Computed values

| Formula | System | Theory | Remark | C_Q(¹⁷O) [MHz] |
|---|---|---|---|---|
| low-density a-InGaZnO₄ model with ρ = 4.75 g·cm⁻³ | O atom (bonded to 1 Ga and 3 Zn at 1.84 to 2.16 Å), defect-free, quenched sample 1 | LAK on r2SCAN geometries | such values missed their lab check; a learned potential made the glass | 3.04 |